First-principles data

With r²SCAN, we obtain for the (10-10) Cs2SrMnBr6 surface (No. 164) (film thickness 20.0 Å) an ionization energy of 5.36 eV.

With r²SCAN+rVV10, we obtain for a 2D slab of SiTe (No. 5) (number of layers: 2) an ionization energy of 4.28 eV.